{"compound": "Pd2Si", "space_group": "P31m, no. 157", "system": "As_Pd defect (4-fold site), on 1 of 18 sublattice sites", "method": "rev-vdW-DF2", "remark": "doubtful: it includes the strain energy of another functional's geometry", "substitutional energy [eV]": 3.1}
{"compound": "BaTiO3", "space_group": "C2221, no. 20", "system": "Br_O defect (site 5 of 5), on 1 of 18 sublattice sites", "method": "DFT-r2SCAN", "substitutional energy [eV]": 4.4}
{"compound": "InGa3As2Sb2", "space_group": "C2, no. 5", "system": "Cd_Ga defect (site 2 of 2), on 1 of 12 sublattice sites", "method": "SCAN+rVV10", "remark": "doubtful: it includes the strain energy of another functional's geometry", "substitutional energy [eV]": 0.7}
{"compound": "Cu2ZnSiSe4 (copper zinc silicon selenide)", "space_group": "Pmn21", "system": "B atom occupying a Zn lattice site, 1/4 substitution", "method": "SG4", "remark": "doubtful: it includes the strain energy of another functional's geometry", "substitutional energy [eV]": 2.8}
{"compound": "Hg5ZnS6", "space_group": "P3m1, no. 156", "system": "Ag_Hg defect (site 2 of 5), on 1 of 20 sublattice sites", "method": "DFT-PBEsol", "substitutional energy [eV]": 0.7}
{"compound": "Sr5Ca2", "space_group": "C2/m, no. 12", "system": "La_Ca defect, on 1 of 8 sublattice sites", "method": "DFT-r2SCAN", "substitutional energy [eV]": 0.6}
{"compound": "PdIn", "space_group": "Pm-3m, no. 221", "system": "Y_Pd defect, on 1 of 16 sublattice sites", "method": "DFT-PBEsol", "substitutional energy [eV]": 1.0}
{"compound": "KGeCl3", "space_group": "P21/m, no. 11", "system": "Ga_Ge defect, on 1 of 6 sublattice sites", "method": "MACE-MPA-0 (machine-learned potential)", "substitutional energy [eV]": 0.1}
{"compound": "HfTiIr4Zn2", "space_group": "P4/mmm, no. 123", "system": "Zr_Ti defect, on 1 of 4 sublattice sites", "method": "OFR2", "remark": "doubtful: it includes the strain energy of another functional's geometry", "substitutional energy [eV]": 0.3}
{"compound": "ScRh6As4", "space_group": "P-6m2, no. 187", "system": "Si_As defect (9-fold site), on 1 of 12 sublattice sites", "method": "r²SCAN+rVV10", "substitutional energy [eV]": -1.1}
{"compound": "NbVCu2Ge4", "space_group": "P4mm, no. 99", "system": "Mo_V defect, on 1 of 4 sublattice sites", "method": "DFT-r2SCAN", "substitutional energy [eV]": 0.4}
{"compound": "Y2Ir2O7", "space_group": "Fd-3m, no. 227", "system": "S_O defect (next to 2 Ir), on 1 of 28 sublattice sites", "method": "DFT-HSE06", "remark": "doubtful: it includes the strain energy of another functional's geometry", "substitutional energy [eV]": 2.9}
{"compound": "palmierite-type Ba3Nb2O8", "space_group": "R-3m, no. 166", "system": "Ge_O defect (2-fold site), on 1 of 32 sublattice sites", "method": "MACE-MPA-0 (machine-learned potential)", "substitutional energy [eV]": 6.9}
{"compound": "HfPtSi", "space_group": "Pnma", "system": "Zn substituting for Pt, 1 in 8", "method": "DFT-PBEsol", "substitutional energy [eV]": 2.2}
{"compound": "SrAu2Cu", "space_group": "R-3m, no. 166", "system": "Ag_Cu defect, on 1 of 8 sublattice sites", "method": "DFT-PBEsol", "substitutional energy [eV]": 0.0}
{"compound": "pyrochlore Y2Mo2O7", "system": "Sr_Y defect, on 1 of 8 sublattice sites", "method": "BEEF-vdW", "remark": "doubtful: it includes the strain energy of another functional's geometry", "substitutional energy [eV]": 1.2}
{"compound": "ZrSi2O6", "space_group": "C2/c, no. 15", "system": "S_O defect (site 3 of 3), on 1 of 24 sublattice sites", "method": "MACE-MPA-0+D3(BJ) (machine-learned potential)", "substitutional energy [eV]": 3.8}
{"compound": "La2CuO4", "space_group": "Cmce, no. 64", "system": "Ga_Cu defect, on 1 of 4 sublattice sites", "method": "DFT-HSE06", "substitutional energy [eV]": -3.0}
{"compound": "La2IrPt3Ga4", "space_group": "C222, no. 21", "system": "Zn_Ga defect (site 2 of 3), on 1 of 12 sublattice sites", "method": "rev-vdW-DF2", "remark": "doubtful: it includes the strain energy of another functional's geometry", "substitutional energy [eV]": 0.4}
{"compound": "Pt5GaBi", "space_group": "P4/mmm, no. 123", "system": "Sb_Bi defect, on 1 of 4 sublattice sites", "method": "DFT-HSE06", "substitutional energy [eV]": -1.0}
{"compound": "Cu2CdSnTe4", "space_group": "I-42m, no. 121", "system": "Se_Cd defect, on 1 of 4 sublattice sites", "method": "DFT-r2SCAN", "substitutional energy [eV]": 2.2}
{"compound": "Yb3Si5", "space_group": "P31m, no. 157", "system": "Ge_Si defect (3-fold site), on 1 of 15 sublattice sites", "method": "DFT-r2SCAN", "remark": "doubtful", "substitutional energy [eV]": 0.1}
{"compound": "6H-Ba4Ta2O9", "space_group": "P63/m, no. 176", "system": "Ge_Ta defect, on 1 of 4 sublattice sites", "method": "DFT-HSE06", "remark": "doubtful: it includes the strain energy of another functional's geometry", "substitutional energy [eV]": 7.8}
{"compound": "Mn5NiS8", "space_group": "I-4m2, no. 119", "system": "Fe_Mn defect (4-fold site), on 1 of 10 sublattice sites", "method": "optPBE-vdW", "remark": "doubtful: it includes the strain energy of another functional's geometry", "substitutional energy [eV]": 0.4}
{"compound": "Mg7Ga4", "space_group": "P-6m2, no. 187", "system": "Si_Ga defect (11-fold site), on 1 of 12 sublattice sites", "method": "DFT-PBEsol", "substitutional energy [eV]": 0.2}
{"compound": "PaO2", "space_group": "Fm-3m", "system": "Zr substituting for Pa, 1 in 8", "method": "DFT-HSE06", "substitutional energy [eV]": 0.8}
{"compound": "Au3Cu", "space_group": "Pm-3m", "system": "Sc substituting for Au, 1 in 24", "method": "DFT-HSE06", "substitutional energy [eV]": -1.8}
{"compound": "orthorhombic Cu3AsS4", "system": "Ir_As defect, on 1 of 4 sublattice sites", "method": "DFT-r2SCAN", "substitutional energy [eV]": 0.1}
{"compound": "A15 V3Au", "space_group": "Pm-3n", "system": "Ag substituting for V, 1 in 24", "method": "DFT-HSE06", "substitutional energy [eV]": 1.3}
{"compound": "MgCu2SiS4", "space_group": "Pmn21, no. 31", "system": "Hf_Mg defect, on 1 of 4 sublattice sites", "method": "DFT-HSE06", "substitutional energy [eV]": 2.6}
{"compound": "Nb4AlC2", "space_group": "Cmcm, no. 63", "system": "Cd_Al defect, on 1 of 4 sublattice sites", "method": "DFT-r2SCAN", "substitutional energy [eV]": 1.6}
{"compound": "Ga3AlSb4", "space_group": "Pm, no. 6", "system": "Cd_Al defect, on 1 of 4 sublattice sites", "method": "DFT-HSE06", "substitutional energy [eV]": 0.9}